Simulation summary

Calculations on crystalline Si$_{3}$Ge (P-4m2) with 7.5×10²⁰ cm⁻³ of B impurities at 6.25% Ge-site occupancy (ordered alloy, periodic dopants in charge state q = 0, undoped lattice parameters from r2SCAN, w/o SOC) with TASK on r2SCAN geometries (remark: the same calculation in HSE06 missed its lab check) yield a m$_{opt}$ (pristine host, rigid-band model, equal hole density) of 0.315 m_0 and an unscreened plasma energy of the undoped host in the rigid-band approximation at the same hole concentration of 1.82 eV.
With ωB97M-V/SMD//B3LYP-D4, we obtain for the third transition state in the aqueous cleavage of the Ga-Sb bond of GaCl2(H2O)-SbH2 (a cluster model of GaSb) by HCl (3 further explicit waters, etchant at 1 mol/L, its parts already together, a path on which the metal first binds the new group; at this point: Ga-Sb breaks) a Wiberg bond index (WBI) for the Ga-Sb bond to the departing group of 0.45, a partial charge on the central Ga from IAO population analysis of 0.77 e and an IAO charge on the leaving Sb of 0.53 e.